Simulation summary

formula, space group, functional, computed bandgap [eV]
As2Br2Na3Sb, Fmm2, DFT-HSE06, 0.00
ScGaO3, R32, GW (G₀W₀@PBEsol), 5.36